Simulation summary

* (101) surface of α-cristobalite SiO₂ with a single-silanol density of 4.9 nm⁻², C atom (in C10H10O3Sc; bonded to H, 2 C and Sc; C-C 1.41 to 1.42 Å, C-Sc 2.45 Å; one of 5 alike) of the adsorbed product of the step O-Sc(C5H5)2* + O3 → O-Sc(C5H5)(C5H5O3)* (earlier: ScCp3 binds at O-H and loses Cp as CpH), θ = 0.61 nm⁻²: HSE06 ΔSCF on r²SCAN+rVV10 geometries (remark: its lab check passed, but had no case like this; the product may have lower forms) C 1s binding energy (referenced to the vacuum level of the adsorbate-free surface, calibrated to one measured line) 289.83 eV
* bare Co(0001), C atom (in C2H6N; bonded to 3 H and N; one of 2 alike) of the adsorbed product of the step Ti(NMe2)4 → Ti(NMe2)3* + NMe2*, coverage 1.19 per nm²: r²SCAN ΔSCF on r²SCAN+rVV10 geometries (remark: its lab check passed, but had no case like this; the product may have lower forms) C 1s core-level binding energy (CLBE, Fermi-level reference, aligned to one measured peak) 285.09 eV
* amorphous HfO₂ with 6.7 F atoms/nm², C atom (bonded to 3 H and In; C-In 2.14 Å) of intact adsorbed InMe3, θ = 0.84 nm⁻²: PBEsol ΔSCF on r²SCAN+rVV10 geometries (remark: its lab check passed, but had no case like this; one small patch, and a learned potential made the glass; the surface is metastable, as it has a lower form) C 1s binding energy (referenced to the vacuum level of the adsorbate-free surface, calibrated to one measured line) 288.95 eV
* adsorbate-free W (110) facet, C atom (bonded to 2 H, C and Ga, and to W of the surface; one of 3 alike) of intact adsorbed GaEt3, θ = 0.88 nm⁻²: RPBE ΔSCF on r²SCAN+rVV10 geometries (remark: its lab check passed, but had no case like this; at best metastable, as a reacted form is lower) C 1s core-level binding energy (CLBE, Fermi-level reference, aligned to one measured peak) 283.70 eV
* bare α-Al2O3(0001), C atom (in C11H10Co2O5; bonded to O and Co; one of 5 alike) of the adsorbed product of the step CCTBA → CO* + C11H10Co2O5* (CCTBA dissociates at its Co-C bond), coverage 0.73 per nm²: PBEsol ΔSCF on r²SCAN+rVV10 geometries (remark: its lab check passed, but had no case like this; the product may have lower forms; less sure, as electrons probably drifted into a level that the hole pulls down) C 1s binding energy (referenced to the vacuum level of the adsorbate-free surface, calibrated to one measured line) 292.20 eV
* bare monoclinic ZrO2(-111), C atom (in C2H6N; bonded to 3 H and N; C-N 1.44 Å; one of 3 alike) of the adsorbed product of the step Hf(NMe2)3* → Hf(NMe2)2* + NMe2* (earlier: Hf(NMe2)4 dissociates at its bond to NMe2), coverage 0.75 per nm²: PBEsol ΔSCF on r²SCAN+rVV10 geometries (remark: its lab check passed, but had no case like this; the product may have lower forms) C 1s binding energy (referenced to the vacuum level of the adsorbate-free surface, calibrated to one measured line) 290.21 eV
* Si(100)-(2×1), with one OH and one H on each dimer, and every OH on the same side of the row, C atom (in C12H31MoN4; bonded to N and 3 C; one of 2 alike) of reacted Mo(NtBu)2(NMe2)2 (turned into C12H31MoN4 (with H from the slab, on O)), coverage 0.42 per nm²: r²SCAN ΔSCF on r²SCAN+rVV10 geometries (remark: its lab check passed, but had no case like this; the surface is metastable, as it has a lower form; other products may be lower) C 1s binding energy (referenced to the vacuum level of the adsorbate-free surface, calibrated to one measured line) 290.75 eV
* non-crystalline Si₃N₄ functionalized with NH₂ at 4.3 groups/nm² and NH at 4.3 groups/nm², C atom (in a molecule with no bond to the surface; bonded to 2 O and C) of intact adsorbed acetic acid, θ = 0.86 nm⁻²: PBEsol ΔSCF on r²SCAN+rVV10 geometries (remark: its lab check passed, but had no case like this; one small patch, and a learned potential made the glass; the surface is metastable, as it has a lower form; less sure, as electrons probably drifted into a level that the hole pulls down) C 1s binding energy (referenced to the vacuum level of the adsorbate-free surface, calibrated to one measured line) 292.79 eV
* adsorbate-free Ru (0001) facet, C atom (bonded to O and Co, and to 3 Ru of the surface) of intact adsorbed Co(CO)3(NO), θ = 0.99 nm⁻²: r²SCAN ΔSCF on r²SCAN+rVV10 geometries (remark: its lab check passed, but had no case like this; partly dissociated, with a bond stretched by over 18%) C 1s core-level binding energy (CLBE, Fermi-level reference, aligned to one measured peak) 285.45 eV
* clean β-Ga₂O₃(010) surface, C atom (bonded to H, O and 2 C) of intact adsorbed iPrOH, θ = 0.73 nm⁻²: r²SCAN ΔSCF on r²SCAN+rVV10 geometries (remark: its lab check passed, but had no case like this; the surface is metastable, as it has a lower form) C 1s binding energy (referenced to the vacuum level of the adsorbate-free surface, calibrated to one measured line) 292.64 eV
* bare Ge(100) in the p(2×2) buckled-dimer reconstruction, C atom (in C6H14N; bonded to 3 H and C; one of 4 alike) of the adsorbed product of the step SiH3(NiPr2) → SiH3* + NiPr2*, θ = 0.78 nm⁻²: PBEsol ΔSCF on r²SCAN+rVV10 geometries (remark: its lab check passed, but had no case like this; the product may have lower forms) C 1s binding energy (referenced to the vacuum level of the adsorbate-free surface, calibrated to one measured line) 289.18 eV
* bare cubic TaN(100), distorted, C atom (bonded to 3 H and Al) of intact adsorbed AlMe2(OiPr), coverage 0.65 per nm²: RPBE ΔSCF on r²SCAN+rVV10 geometries (remark: its lab check passed, but had no case like this; the thin slab distorts; the surface is metastable, as it has a lower form; the slab is probably too thin, so it may be 0.4 eV off; the hole is probably overscreened in this small cell) C 1s core-level binding energy (CLBE, Fermi-level reference, aligned to one measured peak) 284.75 eV